Computed values

Within HSE06 on r2SCAN geometries, an H atom (of a hydroxyl; nearest O at 0.967 and 2.45 Å; its O has Zn at 2.05 Å (which has 5 O), In at 2.22 Å (6 O), In at 2.25 Å (6 O)) at interstitial H (charge +1; as a hydroxyl; nearest metals Zn at 2.6 Å, In at 2.7 Å, In at 2.8 Å, Ga at 3.2 Å and Ga at 3.2 Å) in low-density a-InGaZnO4 (ρ = 5.53 g/cm³) (remark: such values missed their lab check, which had only other elements; a learned potential made the glass; includes a lasting rearrangement of the glass) is found to have a nuclear quadrupole coupling constant C_Q of ²H of 0.300 MHz and a quadrupolar asymmetry parameter ηQ of 0.01.